crystal; symmetry; case; theory; remark; result
NbHfWO6; P312; in the WHfTiO6 lattice; rMS-RPBEl; -; calculated VBM–CBM gap 0.00 eV
HfHgI6; R-3; -; PBEsol; -; E_form -0.83 eV per atom
ZnCaSi2N4; I-4; -; r²SCAN; -; CBM effective mass 0.35 m_0
Mg3Mn2HgSe6; P3m1; -; r²SCAN; not the ground state; largest single-site spin moment (m_max) 4.515 μB
Au2InAlS2Se2; C2; -; r²SCAN; -; volume per atom 24.9 Å³/atom
ThCs2Br2Cl3I; Fmm2; -; HISS; doubtful: it includes the strain energy of another functional's geometry; energy relative to the composition-weighted average of Cs2ThBr5I and Cs2ThCl5I in their I4mm forms 0.518 meV per atom
AlGaIn2P4; P3m1; -; PET-OMat-S (machine-learned potential); -; "lattice thermal conductivity at room temperature, averaged over x, y and z 28.75 W/m-K; κph(300 K) perpendicular to the c axis 32.56 W/m-K; c-axis κ_lat at room temperature 21.13 W/m-K; orientation-averaged phonon thermal conductivity at room temperature for isotopically pure material 29.02 W/m-K"
Sc4GaN5; R-3m; -; r²SCAN+D3(BJ); -; CBM effective mass 0.34 m_0
Ga3PSb2; I-4m2; at 0.5 GPa; HSE06; -; calculated VBM–CBM gap 0.90 eV
InScY2N4; Cmmm; +1.2% (001) biaxial strain; r²SCAN; -; "maximum distance from N to its first-shell neighbors 2.530 angstrom; lattice strain Δd/d0 of the (001) planes -0.581 %"
Cd3Sr2O5; Immm; in the Sr2Zn3O5 lattice; PBEsol; -; N(E) within ~0.2 eV of EF 0.129 states/eV per atom
L12 Ir3Ti; -; -; PBEsol; -; "N(E) within ~0.2 eV of EF 0.666 states/eV per atom; mean carrier speed at the Fermi energy 4.910 10⁵ m/s"